Simulation summary

formula, space group, theory, result
Ni6In2N, P4/mmm, r²SCAN, interband ε2 at 0.5 eV 43; interband ε2 at 0.75 eV 54; interband ε2 at 1 eV 43; interband ε2 at 1.25 eV 31; interband ε2 at 1.5 eV 20; interband ε2 at 2 eV 14
NiCu2Au4, I4/mmm, r²SCAN, interband ε2 at 3 eV 9.2; interband ε2 at 5 eV 5.3
NbMoSi, P-62m, r²SCAN, interband ε2 at 3 eV 24; interband ε2 at 5 eV 11
BaAuAs2, Cmcm, r2SCAN+rVV10, interband ε2 at 0.5 eV 34; interband ε2 at 0.75 eV 17; interband ε2 at 1 eV 12; interband ε2 at 1.25 eV 9.1; interband ε2 at 1.5 eV 7.8; interband ε2 at 2 eV 7.2
Zr3Ir2PtAl3, P-62m, r²SCAN, interband ε2 at 3 eV 16; interband ε2 at 5 eV 10
Ni3Cu3Zn2, Pmmm, r²SCAN, interband ε2 at 0.5 eV 43; interband ε2 at 0.75 eV 43; interband ε2 at 1 eV 42; interband ε2 at 1.25 eV 31; interband ε2 at 1.5 eV 27; interband ε2 at 2 eV 17
Y3RhIn3Ge2, P-62m, r²SCAN, interband ε2 at 3 eV 16; interband ε2 at 5 eV 7.7
Zr2Si, I4/mmm, r²SCAN, interband ε2 at 0.5 eV 55; interband ε2 at 0.75 eV 43; interband ε2 at 1 eV 30; interband ε2 at 1.25 eV 24; interband ε2 at 1.5 eV 27; interband ε2 at 2 eV 23